## MgNaRb2F6 [No. 225]
r²SCAN results
ratio of absorption cross-section to particle volume for a small sphere suspended in water at wavelengths of 400 to 700 nm: 0.34 μm²/μm³
ratio of absorption cross-section to particle volume for a small sphere suspended in water at wavelengths of 700 to 1350 nm: 3.5 μm²/μm³

## Cu2LaAs2O4Se2 [No. 12]
r²SCAN results
ratio of absorption cross-section to particle volume for a small sphere suspended in water at wavelengths of 400 to 700 nm: 8.3 μm²/μm³
ratio of absorption cross-section to particle volume for a small sphere suspended in water at wavelengths of 700 to 1350 nm: 1.2 μm²/μm³

## PdPtSi [P-62m]
r²SCAN results
ratio of absorption cross-section to particle volume for a small sphere suspended in water at wavelengths of 400 to 700 nm: 15 μm²/μm³
ratio of absorption cross-section to particle volume for a small sphere suspended in water at wavelengths of 700 to 1350 nm: 3.3 μm²/μm³

## PtVNb6 [No. 200]
r²SCAN results
ratio of absorption cross-section to particle volume for a small sphere suspended in water at wavelengths of 400 to 700 nm: 11 μm²/μm³
ratio of absorption cross-section to particle volume for a small sphere suspended in water at wavelengths of 700 to 1350 nm: 2.9 μm²/μm³